* Ru(0001) with 1 ML of H in fcc sites, C atom (in a molecule with no bond to the surface; bonded to 3 H and Si; one of 3 alike) of intact adsorbed SiMe3(NEt2), surface coverage 0.99 nm⁻²: PBEsol ΔSCF on r2SCAN+rVV10 geometries (remark: its lab check passed, but had no case like this; at best metastable, as a reacted form is lower; the hole is probably overscreened in this small cell; a charge-transfer final state, so the main line may lie higher) C 1s core-level binding energy (CLBE, Fermi-level reference, aligned to one measured peak) 284.46 eV
* hydroxylated m-HfO2(-111) with terminal and bridging OH coverages of 2.3 and 2.3 nm⁻², C atom (bonded to 2 H, N and C; one of 8 alike) of intact adsorbed Hf(NEt2)4, surface coverage 0.57 nm⁻²: r2SCAN ΔSCF on r2SCAN+rVV10 geometries (remark: its lab check passed, but had no case like this; at best metastable, as a reacted form is lower) C 1s BE (vs. E_vac of the adsorbate-free surface, one-point calibration to experiment) 290.21 eV
* TiN(111), with a full layer of NH in the places of the next N, C atom (bonded to H and 2 C) of intact adsorbed hexafluoroacetylacetone (enol), coverage 1.08 per nm²: RPBE ΔSCF on r2SCAN+rVV10 geometries (remark: its lab check passed, but had no case like this; an idealized termination; a bond of the surface opens) C 1s core-level binding energy (CLBE, Fermi-level reference, aligned to one measured peak) 284.83 eV
* bare β-Ga2O3(010), C atom (bonded to 2 H, O and C) of intact adsorbed EtOH, coverage 0.73 per nm²: HSE06 ΔSCF on r2SCAN+rVV10 geometries (remark: its lab check passed, but had no case like this; the surface is metastable, as it has a lower form) C 1s BE (vs. E_vac of the adsorbate-free surface, one-point calibration to experiment) 292.70 eV
* α-cristobalite SiO2(101) with 4.9 single silanols per nm², C atom (bonded to 3 H and C; one of 10 alike) of intact adsorbed Sr(C5Me5)2, coverage 0.61 per nm²: r2SCAN ΔSCF on r2SCAN+rVV10 geometries (remark: its lab check passed, but had no case like this; at best metastable, as a reacted form is lower) C 1s BE (vs. E_vac of the adsorbate-free surface, one-point calibration to experiment) 289.12 eV
* F/Si(111) (1 ML, one F on each top Si), C atom (in C2H6AlCl; bonded to 3 H and Al; one of 2 alike) of reacted AlMe2Cl (turned into C2H6AlClF (with F from the slab, on Si)), surface coverage 0.87 nm⁻²: HSE06 ΔSCF on r2SCAN+rVV10 geometries (remark: its lab check passed, but had no case like this; an idealized termination; other products may be lower) C 1s BE (vs. E_vac of the adsorbate-free surface, one-point calibration to experiment) 289.15 eV
* pristine Ta(110), C atom (bonded to 3 H and C) of intact adsorbed acetic acid, surface coverage 0.81 nm⁻²: r2SCAN ΔSCF on r2SCAN+rVV10 geometries (remark: at best metastable, as a reacted form is lower) C 1s core-level binding energy (CLBE, Fermi-level reference, aligned to one measured peak) 285.46 eV
* β-phase Si3N4(0001) with F and NH densities of 6.0 and 6.0 per nm², C atom (in CH3; bonded to 3 H, and to Si of the surface) of reacted HfCp2Me2 (split into C11H13FHf (with F from the slab, with no bond to the surface) and CH3 (on Si)), surface coverage 0.67 nm⁻²: PBEsol ΔSCF on r2SCAN+rVV10 geometries (remark: its lab check passed, but had no case like this; other products may be lower) C 1s BE (vs. E_vac of the adsorbate-free surface, one-point calibration to experiment) 289.39 eV
* hydroxyl-covered wurtzite-type ZnO(0001) bearing 5.6 bridge-bonded OH groups per square nanometer, C atom (in C4H10Al; bonded to 2 H, C and Al; C-C 1.54 Å, C-Al 2.07 Å) of reacted AlEt3 (split into C4H10Al (on O) and C2H5 (on Zn)), surface coverage 0.92 nm⁻²: PBEsol ΔSCF on r2SCAN+rVV10 geometries (remark: its lab check passed, but had no case like this; the slab has an unscreened polarization field; the slab's own field lowers the top's lines by roughly 0.2 eV against the substrate's; other products may be lower) C 1s BE (vs. E_vac of the adsorbate-free surface, one-point calibration to experiment) 287.26 eV
* pristine Mo(110), C atom (in C8H21N2Si; bonded to N and 3 C; one of 2 alike) of reacted SiH2(NHtBu)2 (split into C8H21N2Si (on Mo) and H (on Mo)), surface coverage 0.65 nm⁻²: PBEsol ΔSCF on r2SCAN+rVV10 geometries (remark: its lab check passed, but had no case like this; other products may be lower) C 1s core-level binding energy (CLBE, Fermi-level reference, aligned to one measured peak) 286.36 eV
* hydroxylated m-ZrO2(-111) slab with 4.5 bridge-bonded OH per nm² of surface, C atom (in C2H6Ga; bonded to 3 H and Ga; one of 2 alike) of the adsorbed product of the step O-H* + GaMe3 → O-GaMe2* + CH4, surface coverage 0.75 nm⁻²: HSE06 ΔSCF on r2SCAN+rVV10 geometries (remark: its lab check passed, but had no case like this; the product may have lower forms) C 1s BE (vs. E_vac of the adsorbate-free surface, one-point calibration to experiment) 288.41 eV
* bare Ge(100) p(2×2) surface with tilted dimers, C atom (bonded to 3 H and N; one of 8 alike) of intact adsorbed Hf(NMe2)4, surface coverage 0.78 nm⁻²: HSE06 ΔSCF on r2SCAN+rVV10 geometries (remark: its lab check passed, but had no case like this) C 1s BE (vs. E_vac of the adsorbate-free surface, one-point calibration to experiment) 290.87 eV
* hydroxylated α-Al2O3(0001) surface with 15.3 bridging OH groups per nm², C atom (in C5O5W; bonded to O and W; C-O 1.15 Å, C-W 1.96 Å) of the adsorbed product of the step W(CO)6 → W(CO)5* + CO, surface coverage 0.73 nm⁻²: r2SCAN ΔSCF on r2SCAN+rVV10 geometries (remark: its lab check passed, but had no case like this; the product may have lower forms) C 1s BE (vs. E_vac of the adsorbate-free surface, one-point calibration to experiment) 290.71 eV
* Ta2O5 (amorphous, 4.7 surface OH per nm²), C atom (in C9H21O3Ti; bonded to H, O and 2 C; one of 3 alike) of the adsorbed product of the step O-H* + Ti(OiPr)4 → O-Ti(OiPr)3* + iPrOH, surface coverage 0.79 nm⁻²: r2SCAN ΔSCF on r2SCAN+rVV10 geometries (remark: its lab check passed, but had no case like this; one small patch, and a learned potential made the glass; the surface is metastable, as it has a lower form; the product may have lower forms) C 1s BE (vs. E_vac of the adsorbate-free surface, one-point calibration to experiment) 291.00 eV
* pristine Cu(111), C atom (bonded to 4 C) of intact adsorbed dicobalt hexacarbonyl tert-butylacetylene, surface coverage 0.67 nm⁻²: r2SCAN ΔSCF on r2SCAN+rVV10 geometries (remark: its lab check passed, but had no case like this; partly dissociated, with a bond stretched by over 18%) C 1s core-level binding energy (CLBE, Fermi-level reference, aligned to one measured peak) 284.63 eV
* clean p(2×2)-reconstructed Si0.5Ge0.5(100) surface with asymmetric dimers, C atom (bonded to 2 F and C, and to Ge of the surface) of intact adsorbed hexafluorobutadiene, surface coverage 0.82 nm⁻²: r2SCAN ΔSCF on r2SCAN+rVV10 geometries (remark: its lab check passed, but had no case like this; one random arrangement of the alloy) C 1s BE (vs. E_vac of the adsorbate-free surface, one-point calibration to experiment) 293.55 eV
* bare Pd(111), C atom (bonded to H, 2 C and Ru, and to Pd of the surface) of intact adsorbed Ru(EtCp)2, coverage 0.95 per nm²: RPBE ΔSCF on r2SCAN+rVV10 geometries (remark: its lab check passed, but had no case like this; partly dissociated, with a bond stretched by over 18%) C 1s core-level binding energy (CLBE, Fermi-level reference, aligned to one measured peak) 284.34 eV
* adsorbate-free cubic-phase TaN(100) with structural distortion, C atom (bonded to 2 H and C, and to Ta of the surface; one of 2 alike) of intact adsorbed C2H4, surface coverage 0.65 nm⁻²: r2SCAN ΔSCF on r2SCAN+rVV10 geometries (remark: its lab check passed, but had no case like this; the thin slab distorts; the surface is metastable, as it has a lower form; the slab is probably too thin, so it may be 0.4 eV off) C 1s core-level binding energy (CLBE, Fermi-level reference, aligned to one measured peak) 283.18 eV
* pristine Ir(111), C atom (in C2H6N; bonded to 3 H and N; one of 4 alike) of the adsorbed product of the step Ti(NMe2)3* → Ti(NMe2)2* + NMe2* (earlier: Ti(NMe2)4 dissociates at its bond to NMe2), surface coverage 0.98 nm⁻²: r2SCAN ΔSCF on r2SCAN+rVV10 geometries (remark: its lab check passed, but had no case like this; the product may have lower forms) C 1s core-level binding energy (CLBE, Fermi-level reference, aligned to one measured peak) 284.84 eV
* Pt(111), with a quarter layer of O in fcc hollows (2×2), C atom (in C9H9O3Ru; bonded to O and Ru) of the adsorbed product of the step Ru(dmbd)(CO)3 → C9H9O3Ru* + H* (Ru(dmbd)(CO)3 dissociates at a C-H bond of one of the diene's methyls; dmbd = 2,3-dimethylbutadiene), coverage 0.94 per nm²: r2SCAN ΔSCF on r2SCAN+rVV10 geometries (remark: its lab check passed, but had no case like this; the program warned about the relaxation's electronic state; the product may have lower forms) C 1s core-level binding energy (CLBE, Fermi-level reference, aligned to one measured peak) 286.34 eV
* bare AlN (10-10) substrate, C atom (in C2H5Zn; bonded to 2 H, C and Zn) of the adsorbed product of the step ZnEt2 → ZnEt* + Et*, surface coverage 1.08 nm⁻²: PBEsol ΔSCF on r2SCAN+rVV10 geometries (remark: its lab check passed, but had no case like this; the product may have lower forms) C 1s BE (vs. E_vac of the adsorbate-free surface, one-point calibration to experiment) 289.33 eV
* pristine W(110), C atom (bonded to 3 H and C; one of 3 alike) of intact adsorbed GaEt3, surface coverage 0.88 nm⁻²: RPBE ΔSCF on r2SCAN+rVV10 geometries (remark: its lab check passed, but had no case like this; at best metastable, as a reacted form is lower) C 1s core-level binding energy (CLBE, Fermi-level reference, aligned to one measured peak) 284.56 eV
* bare GaN (10-10) substrate, C atom (in C6O5W; bonded to O and W, and to N of the surface) of reacted W(CO)6 (split into C6O5W (on Ga and N) and O (on Ga)), surface coverage 1.01 nm⁻²: HSE06 ΔSCF on r2SCAN+rVV10 geometries (remark: its lab check passed, but had no case like this; other products may be lower; less sure, as electrons probably drifted into a level that the hole pulls down) C 1s BE (vs. E_vac of the adsorbate-free surface, one-point calibration to experiment) 291.84 eV
* InGaZnO4 (amorphous, 6.9 surface OH per nm²), C atom (in C4H12HfN2; bonded to 3 H and N; one of 4 alike) of the adsorbed product of the step O-H* + O-Hf(NMe2)3* → (O)2Hf(NMe2)2* + HNMe2 (earlier: Hf(NMe2)4 binds at O-H and loses NMe2 as HNMe2), surface coverage 0.86 nm⁻²: PBEsol ΔSCF on r2SCAN+rVV10 geometries (remark: its lab check passed, but had no case like this; one small patch, and a learned potential made the glass; the surface is metastable, as it has a lower form; the product may have lower forms) C 1s BE (vs. E_vac of the adsorbate-free surface, one-point calibration to experiment) 289.99 eV